Computed values

With r²SCAN+rVV10, we obtain for beta-K2Te2 an average phonon frequency of the K atoms of 106 cm⁻¹ and an average phonon frequency of the Te atoms of 75 cm⁻¹.

Calculations on Ga1 O6 Sm3 [Cmc21, no. 36] with r2SCAN yield a F_vib including zero-point energy at 50 K of 59 meV/atom, a F_vib including zero-point energy at 100 K of 57 meV/atom, a F_vib including zero-point energy at 200 K of 46 meV/atom, a F_vib including zero-point energy at 298 K of 28 meV/atom, a F_vib including zero-point energy at 600 K of -67 meV/atom and a F_vib including zero-point energy at 1000 K of -249 meV/atom.